DFT results

monoclinic Zn8Hg2S2Te7Se (C2, monoclinic) | HSE06 hybrid DFT (remark: doubtful: it includes the strain energy of another functional's geometry) | energy of mixing from HgZn4SSe4 and HgZn4STe4 in the I-4m2 structure: 8.333 meV/atom